Computed values

α-cristobalite SiO2(101) with 4.9 single silanols per nm², C atom (in C2H6InO3; bonded to 3 H and In) of the adsorbed product of the step O-InMe2* + O3 → O-InMe(CH2-OOOH)* (earlier: InMe3 binds at O-H and loses Me as CH4), coverage 0.61 per nm² by PBEsol ΔSCF on r²SCAN+rVV10 geometries (remark: not checked against measurements; the product may have lower forms) → C 1s BE shift relative to C coordinated to 3 H and one In in trimethylindium (TMI) vapor 0.02 eV
diamond (C), selenium at a substitutional site, charge 0, atom: C with 3 C at 1.47 to 1.55 Å and 1 Se at 1.83 Å, 1.8 Å from the defect by r²SCAN ΔSCF (remark: such values missed their lab check) → C 1s core-level binding energy shift from the defect-free crystal -1.65 eV, initial-state contribution to the C 1s core-level shift relative to the perfect crystal -0.60 eV, final-state contribution to the C 1s core-level shift relative to the perfect crystal -1.05 eV
hydroxylated α-Al2O3(0001) surface with 15.3 bridging OH groups per nm², C atom (in C13H17HfO; bonded to H and 2 C; one of 3 alike) of the adsorbed product of the step O-H* + Hf(MeCp)2Me(OMe) → O-Hf(MeCp)2(OMe)* + CH4, coverage 0.73 per nm² by PBEsol ΔSCF on r²SCAN+rVV10 geometries (remark: not checked against measurements; the product may have lower forms) → core-level C 1s binding-energy shift (relative to C bonded to H, 2 C and Hf in gaseous Hf(MeCp)2Me(OMe), 1.42, 1.42 and 2.50 Å from its heavy neighbours) -2.65 eV
bare Ru(0001) surface, C atom (bonded to 3 H and N) of intact adsorbed MeNH2, coverage 0.99 per nm² by RPBE ΔSCF on r²SCAN+rVV10 geometries (remark: not checked against measurements) → core-level C 1s binding-energy shift (relative to C bonded to 3 H and N in gaseous MeNH2, after adding the adsorbate-free surface's work function) -1.03 eV
clean (010) face of orthorhombic NiSi (Pnma, shortest axis b), C atom (bonded to 2 O and C, and to Si of the surface) of intact adsorbed EtCOOH, coverage 0.89 per nm² by PBEsol ΔSCF on r²SCAN+rVV10 geometries (remark: not checked against measurements; the thin slab distorts; the surface is metastable, as it has a lower form; at best metastable, as a reacted form is lower; a bond of the surface opens) → shift in carbon 1s binding energy from that of C bonded to 2 O and C in propionic acid vapor, once the pre-adsorption surface work function is added -3.37 eV
bare Mo(110) surface, C atom (bonded to 3 H and In, and to Mo of the surface) of intact adsorbed InMe3, coverage 0.89 per nm² by r²SCAN ΔSCF on r²SCAN+rVV10 geometries (remark: not checked against measurements; partly dissociated, with a bond stretched by over 18%; at best metastable, as a reacted form is lower) → C 1s core-level shift relative to C bonded to 3 H and In in gas-phase InMe3, with the work function of the adsorbate-free surface added -1.57 eV, initial-state part of the C 1s shift (relative to C bonded to 3 H and In in gaseous InMe3, after adding the adsorbate-free surface's work function) 1.35 eV, final-state (screening) part of the C 1s shift (relative to C bonded to 3 H and In in gaseous InMe3, after adding the adsorbate-free surface's work function) -2.92 eV
model 4 of SiO2 on polar 4H-SiC surfaces, C atom (bonded to 2 H at 1.08 to 1.09 Å and 2 C at 1.60 Å; bonded to the added H; 0.6 Å into the 4H-SiC from the interface at the Si face (0001) of 4H-SiC) at a regular C-C bond with added H (charge -1; 0.5 Å into the 4H-SiC from the interface at the Si face (0001) of 4H-SiC) in a stack by r²SCAN ΔSCF on HSE06 geometries (remark: atoms' shifts narrowly missed their lab check; one small model of the interface; the named bond stays whole, and another breaks) → C 1s BE shift (reference: mean peak position inside defect-free 4H-SiC) 0.99 eV
bare Al(111) surface, C atom (in C2H5; bonded to 3 H and C) of reacted ZnEt2 (split into C2H5Zn (on Al) and C2H5 (on Al)), coverage 0.91 per nm² by PBEsol ΔSCF on r²SCAN+rVV10 geometries (remark: not checked against measurements; other products may be lower) → C 1s BE shift referenced to C with 3 H and one C as bonded neighbours in diethyl zinc vapour, after addition of the adsorbate-free substrate's work function -1.90 eV
hydroxylated m-HfO2(-111) with terminal and bridging OH coverages of 2.3 and 2.3 nm⁻², C atom (bonded to 3 H and O) of intact adsorbed SiMe3(OMe), coverage 0.76 per nm² by PBEsol ΔSCF on r²SCAN+rVV10 geometries (remark: not checked against measurements; at best metastable, as a reacted form is lower) → core-level C 1s binding-energy shift (relative to C bonded to 3 H and O in gaseous SiMe3(OMe)) -0.36 eV
H-terminated Si(100)-(2×1) (one H per dimer atom), C atom (in CHF2; bonded to H and 2 F, and to Si of the surface) of reacted CF2 (turned into CHF2 (with H from the slab, on Si)), coverage 0.85 per nm² by HSE06 ΔSCF on r²SCAN+rVV10 geometries (remark: not checked against measurements; other products may be lower) → carbon 1s core-electron binding energy shift (ΔCEBE) from C bonded to 2 F in gaseous CF2 -5.40 eV
bare Cu(111) surface, C atom (bonded to H, 2 C and Ru; one of 4 alike) of intact adsorbed tricarbonyl(1,3-cyclohexadiene)ruthenium, coverage 1.14 per nm² by RPBE ΔSCF on r²SCAN+rVV10 geometries (remark: not checked against measurements; at best metastable, as a reacted form is lower; a charge-transfer final state, so the main line may lie higher) → core-level C 1s binding-energy shift (relative to C bonded to H, 2 C and Ru in gaseous Ru(chd)(CO)3, 1.43, 1.51 and 2.22 Å from its heavy neighbours, after adding the adsorbate-free surface's work function) -0.69 eV
bare amorphous InGaZnO4, C atom (in C6H16NSi; bonded to 3 H and C; one of 4 alike) of reacted SiH3(NiPr2) (split into C6H16NSi (on Ga and O) and H (on Zn)), coverage 0.86 per nm² by r²SCAN ΔSCF on r²SCAN+rVV10 geometries (remark: not checked against measurements; one small patch, and a learned potential made the glass; other products may be lower) → BE(C 1s) − BE(C 1s, C bonded to 3 H and C in SiH3(NiPr2) gas) 0.42 eV, initial-state C 1s CLS vs. C with 3 H and one C as nearest neighbors in SiH3(NiPr2) vapor 1.39 eV, final-state contribution to the C 1s core-level shift relative to C bonded to 3 H and C in gas-phase SiH3(NiPr2) -0.97 eV
(2×2)-O_fcc/Ir(111) at θ_O = 0.25, C atom (bonded to 2 H and 2 C; 4.1 Å above the adsorbate-free surface's top heavy atom) of intact adsorbed Ru(EtCp)2, coverage 0.98 per nm² by r²SCAN ΔSCF on r²SCAN+rVV10 geometries (remark: not checked against measurements; partly dissociated, with a bond stretched by over 18%; the hole is probably overscreened in this small cell; a charge-transfer final state, so the main line may lie higher) → core-level C 1s binding-energy shift (relative to C bonded to 2 H and 2 C in gaseous Ru(EtCp)2, after adding the adsorbate-free surface's work function) 1.12 eV, final-state (screening) part of the C 1s shift (relative to C bonded to 2 H and 2 C in gaseous Ru(EtCp)2, after adding the adsorbate-free surface's work function) -0.88 eV
bare W(110) surface, C atom (in CH3; bonded to 3 H, and to 3 W of the surface; one of 2 alike) of reacted HfCp2Me2 (split into C10H10Hf (on W) and 2 × CH3 (on W)), coverage 0.88 per nm² by r²SCAN ΔSCF on r²SCAN+rVV10 geometries (remark: not checked against measurements; other products may be lower) → core-level C 1s binding-energy shift (relative to C bonded to 3 H and Hf in gaseous HfCp2Me2, after adding the adsorbate-free surface's work function) 0.86 eV, initial-state part of the C 1s shift (relative to C bonded to 3 H and Hf in gaseous HfCp2Me2, after adding the adsorbate-free surface's work function) 3.78 eV, final-state (screening) part of the C 1s shift (relative to C bonded to 3 H and Hf in gaseous HfCp2Me2, after adding the adsorbate-free surface's work function) -2.92 eV
CuAu-I ordered In0.5Ga0.5As, carbon–carbon defect pair (C_{As}–C_{As}), In and Ga in alternate (001) planes (the real alloy is mostly random), charge +2, atom: C with 1 C at 1.26 Å and 1 Ga at 2.09 Å, part of the defect by PBEsol ΔSCF on r²SCAN geometries (remark: such values missed their lab check; one k-point can split like atoms by about 0.3 eV) → C 1s binding energy minus that of carbon substituting for arsenic in charge state -1 1.38 eV
beta-N4Si3, carbon at the nitrogen position, charge +1, on the N site with 3 Si at 1.73 Å, atom: C with 1 N at 1.73 Å and 3 Si at 1.90 Å, part of the defect by r²SCAN ΔSCF (remark: such values missed their lab check) → C 1s binding energy minus that of carbon substituting for silicon in charge state 0 -4.50 eV, initial-state term of ΔEB(C 1s) (reference: C on the Si site, defect charge 0) -4.16 eV, final-state component of the C 1s CLS (vs. C_Si with q = 0) -0.34 eV